| compound | space group | method | remark | result |
|---|---|---|---|---|
| RbKCd2P2 | P-3m1 | r2SCAN+rVV10 shifted to the HSE06 gap | - | refractive index at 589 nm (across c) 3.13; refractive index at 589 nm (along c) 2.43 |
| Zr2Pd2In | P4/mbm | r²SCAN | - | mean Bader charge (Zr) 1.63 e; mean Bader charge (Pd) -1.48 e; mean Bader charge (In) -0.30 e |
| MgTaN2 | I41/amd | r²SCAN | metallic, and in good metals electrons carry most of the heat | bulk over shear modulus 1.37; longitudinal sound speed 7.38 km/s; transverse sound speed 4.49 km/s; mean sound speed 4.96 km/s; Debye temperature 682 K; minimum lattice thermal conductivity 1.9 W/(m K) |
| SO2 | Aea2 | r2SCAN+rVV10 | - | bulk over shear modulus 1.82; longitudinal sound speed 3.12 km/s; transverse sound speed 1.76 km/s; mean sound speed 1.96 km/s; Debye temperature 227 K; minimum lattice thermal conductivity 0.56 W/(m K) |